{"compound": "VFeH", "space_group": "Pmma", "method": "r2SCAN", "atomic volume [Å³ per atom]": 8.9}
{"compound": "PrHfPd6", "space_group": "P4/mmm", "method": "r2SCAN", "atomic volume [Å³ per atom]": 17.0}
{"compound": "Sr3Ga2O6", "space_group": "#14", "method": "r2SCAN", "atomic volume [Å³ per atom]": 16.1}
{"compound": "YTi4N6", "space_group": "#63", "method": "r2SCAN", "atomic volume [Å³ per atom]": 10.5}
{"compound": "ThCu5Sn", "space_group": "#62", "method": "r2SCAN", "atomic volume [Å³ per atom]": 15.8}
{"compound": "YSc2AsTe3", "space_group": "#11", "method": "r2SCAN+rVV10", "atomic volume [Å³ per atom]": 28.0}
{"compound": "MnCo3Ga4", "space_group": "P4/mmm", "method": "r2SCAN", "atomic volume [Å³ per atom]": 12.2}
{"compound": "LiNi3O4", "space_group": "#221", "method": "r2SCAN+U", "atomic volume [Å³ per atom]": 8.6}
{"compound": "CaCu9Ga2", "space_group": "#141", "method": "r2SCAN", "atomic volume [Å³ per atom]": 13.8}
{"compound": "YNi4Si", "space_group": "Cmmm", "method": "r2SCAN", "atomic volume [Å³ per atom]": 13.3}
{"compound": "inverse spinel MgIn2O4", "space_group": "#74", "method": "HSE06", "atomic volume [Å³ per atom]": 12.5}
{"compound": "BaZn2O3", "space_group": "#36", "method": "r2SCAN+rVV10", "atomic volume [Å³ per atom]": 14.7}